DFT results

Formula & Symmetry & Method & Remark & ΔH_mix relative to Sb₃GaSe₄Te₂ (Cm) and Sb₃GaS₄Te₂ (Cm) [meV per atom] \\
\hline
Sb3GaSeS3Te2 & Cm & HSE06+D3(BJ) & doubtful: it includes the strain energy of another functional's geometry & -1.307 \\